Calculated properties

We ran DFT-r2SCAN on Ga on Al's site in zinc-blende AlAs (space group F-43m) (neutral) and found that its Ga–As distance to the 4 nearest As neighbors is 2.46 Å and its force constant k of the Ga–As stretch (4 nearest As atoms) is 5.4 eV/Å².
We ran DFT-PBEsol on a Ga-for-B substitution in cubic boron arsenide (zero net charge) and found that its Ga–As distance to the 4 nearest As neighbors is 2.29 Å and its force constant k of the Ga–As stretch (4 nearest As atoms) is 11.7 eV/Å².
When a Ga-for-In substitution in indium(III) arsenide (zero net charge) is calculated with DFT-r2SCAN, the Ga–As distance to the 4 nearest As neighbors is 2.50 Å.